AlCo₂CuGaTi in Pmm2, #25 (Pmm2 chemical order, 50% hetero-pairs) was studied in r²SCAN, where its R at 589 nm equals 50.28 %, its n(589 nm) equals 4.090, its optical constant k at λ = 589 nm equals 2.645, its n(193 nm) equals 1.547 and its optical constant k at λ = 193 nm equals 2.336.

PdIn in Pm-3m (+3.6% biaxial strain in the (110) plane, other dimensions held) was studied in PBEsol, where its R at 589 nm equals 54.19 %, its n(589 nm) equals 1.950, its optical constant k at λ = 589 nm equals 2.885, its n(193 nm) equals 1.139 and its optical constant k at λ = 193 nm equals 2.185.

Within r²SCAN, corundum-type O₃V₂ (remark: doubtful: two programs disagree under PBEsol) is found to have a R at 589 nm of 12.47 %, a n(589 nm) of 1.795, an optical constant k at λ = 589 nm of 0.625 and an optical constant k at λ = 193 nm of 1.095.

Cu₂GeP₂ in I4̄2d, #122 (using the Cu₂SiP₂ cell parameters) was studied in PBEsol, where its R at 589 nm equals 50.85 %, its n(589 nm) equals 5.383, its optical constant k at λ = 589 nm equals 1.752, its n(193 nm) equals 1.555 and its optical constant k at λ = 193 nm equals 2.468.

Measurements on Mg2O4Si (beta, Imma) at ambient pressure find a refractive index of 1.702 (mean index of birefringent phase). wadsleyite (Mg₂O₄Si) (P = 20 GPa) was studied in HSE06+BSE, where its R at 589 nm equals 6.995 % and its n(589 nm) equals 1.719.

Within HSE06, MgSnSe2 in P4/nmm is found to have a R at 589 nm of 48.03 %, a n(589 nm) of 4.315, a n(193 nm) of 1.583 and an optical constant k at λ = 193 nm of 1.750.

AuBiCa in P6₃mc, #186 (+3% biaxial strain parallel to (0001)) was studied in r²SCAN, where its R at 589 nm equals 51.39 %, its n(589 nm) equals 4.373, its optical constant k at λ = 589 nm equals 2.667, its n(193 nm) equals 1.159 and its optical constant k at λ = 193 nm equals 2.044.

Within PBEsol, GaHgIr₂ in Pm3̄m, #221 (remark: doubtful) is found to have a R at 589 nm of 50.31 %, a n(589 nm) of 2.889, an optical constant k at λ = 589 nm of 2.852 and an optical constant k at λ = 193 nm of 2.197.